DFT results

Compound, Space group, System, Method, Result
V4Fe2NiPtSn4, I-4, on the lattice of Nb4Fe2NiPtSn4, HSE06, mean distance to the nearest neighbour 2.524 Å; mean distance from the V site to its 10 nearest neighbours 2.842 Å
SrPd6Bi, "Cmmm, #65", keeping the CaPd6Bi lattice, PBEsol, mean distance to the nearest neighbour 2.817 Å; mean distance from the Sr site to its 12 nearest neighbours 2.885 Å
V5S4, "I4/m, #87", "+2.4% biaxial strain parallel to (100), zero out-of-plane strain", r2SCAN, mean distance to the nearest neighbour 2.376 Å; shortest distance from V to its first shell of neighbours 2.349 Å; longest distance from V to its first shell of neighbours 2.652 Å
TiZrO4, "C2/m, #12", keeping the TiWO4 lattice, r2SCAN, mean distance to the nearest neighbour 1.886 Å; mean distance from the Zr site to its 6 nearest neighbours 2.060 Å
D024 TiPt3, "P63/mmc, #194", "+1.5% biaxial strain parallel to (10-10), zero out-of-plane strain", r2SCAN, mean distance to the nearest neighbour 2.786 Å; shortest distance from Ti to its first shell of neighbours 2.788 Å; longest distance from Ti to its first shell of neighbours 2.820 Å
In8P7Sb, "P-4m2, #115", keeping the In8As7Sb lattice, r2SCAN, mean distance to the nearest neighbour 2.647 Å; mean distance from the P site to its 4 nearest neighbours 2.649 Å
Ga3Se2S, "P3m1, #156", "+1.5% biaxial strain parallel to (0001), zero out-of-plane strain", HSE06+D3, mean distance to the nearest neighbour 2.430 Å; shortest distance from Ga to its first shell of neighbours 2.382 Å; longest distance from Ga to its first shell of neighbours 2.459 Å
Pb4GeS2Se3, "R-3m, #166", keeping the Pb4SnS2Se3 lattice, HSE06, mean distance to the nearest neighbour 2.996 Å; mean distance from the Ge site to its 6 nearest neighbours 2.913 Å